compound & system & functional & remark & thermochemical threshold energy at 0 K [eV] \\
\hline
the gas-phase dissociative electron attachment e⁻ + Mg(SiH3)Cl → Mg(SiH3) + Cl⁻ & - & B2GP-PLYP-D3(BJ)//ωB97X-D3(BJ) & not checked against measurements & 1.27 \\
gas-phase dissociative ionization e⁻ + Ga(OiPr)2 → Ga(OiPr)⁺ + OiPr + 2 e⁻ & - & r2SCAN-D4//ωB97X-D3(BJ) & not checked against measurements & 10.30 \\
gas-phase dissociative ionization e⁻ + SiMe2(NHtBu) → SiMe(NHtBu)⁺ + CH3 + 2 e⁻ & - & ωB97M-V//ωB97X-D3(BJ) & not checked against measurements & 9.44 \\
ion-pair production in the gas phase (e + HONO → NO⁺ + OH⁻ + e) & parent molecule: nitrous acid & CCSD(T)//ωB97X-D3(BJ) & not checked against measurements & 9.44 \\
electron attachment to an isolated VO$_2$(OH) molecule with dissociation into neutral VO$_2$ and the OH⁻ anion & - & PBE0-D3(BJ)//ωB97X-D3(BJ) & not checked against measurements & 2.87 \\
gas-phase dissociative electron attachment e⁻ + InMe(NMe3) → In(NMe3)⁻ + CH3 & - & CCSD(T)//ωB97X-D3(BJ) & not checked against measurements & 2.25 \\
reaction ReO(OH)(g) + e⁻ → ReO(g) + OH⁺(g) + 2e⁻ & - & ωB97M-V//ωB97X-D3(BJ) & not checked against measurements; a ground state's spin is unsure; lacks the spin-orbit correction & 18.03 \\
gas-phase ion-pair formation e⁻ + PH2(NEt2) → PH2⁻ + NEt2⁺ (rearranged) + e⁻ & - & PBE0-D3(BJ)//ωB97X-D3(BJ) & not checked against measurements & 6.64 \\
fragmentation of an isolated V(OH)$_4$ molecule into V(OH)$_3$⁻ and OH upon electron attachment & - & ωB97M-V//ωB97X-D3(BJ) & not checked against measurements & 2.90 \\
gas-phase DEA reaction SeO(OH)$_2$ + e⁻ → Se(OH)$_2$ + O⁻ & - & PBE0-D3(BJ)//ωB97X-D3(BJ) & not checked against measurements & 2.70 \\
Br⁻ + TeOBr⁺ ion-pair channel of gas-phase TeOBr$_2$ under electron impact & - & B2GP-PLYP-D3(BJ)//ωB97X-D3(BJ) & not checked against measurements & 7.68 \\
the gas-phase ion-pair formation e⁻ + Te(NH2)2 → Te(NH2)⁺ + NH2⁻ + e⁻ & - & CCSD(T)//ωB97X-D3(BJ) & not checked against measurements; a ground state's spin is unsure & 9.74 \\
the gas-phase ion-pair formation e⁻ + SiBr(OMe)2 → Si(OMe)2⁺ + Br⁻ + e⁻ & - & CCSD(T)//ωB97X-D3(BJ) & not checked against measurements & 7.31 \\
gas-phase dissociative ionization e⁻ + InCl2(OMe) → InCl(OMe)⁺ + Cl + 2 e⁻ & - & B2GP-PLYP-D3(BJ)//ωB97X-D3(BJ) & not checked against measurements & 11.39 \\
gas-phase electron-impact dissociative ionization e + CF$_3$CH=CHCF$_3$ → CF$_3$CHCCF$_3$⁺ + H + 2e & parent molecule: (E)-1,1,1,4,4,4-hexafluoro-2-butene & r2SCAN-D4//ωB97X-D3(BJ) & - & 14.39 \\
the gas-phase dissociative electron attachment e⁻ + Ru(allyl)I(CO) → Ru(allyl)I⁻ + CO & - & r2SCAN-D4//ωB97X-D3(BJ) & not checked against measurements & 0.61 \\